Calculated properties

According to optB88-vdW, neutral Sn_Pb in SnPbSSe (space group R3m) (28-atom supercell, referenced to the pure elements) (remark: doubtful: it includes the strain energy of another functional's geometry) has an energy of formation of 0.16 eV. According to rVV10, a neutral Sb interstitial in GeSb2Se2Te2 (space group R3m) (28-atom cell, from the pure elements) has an energy of formation of 2.19 eV.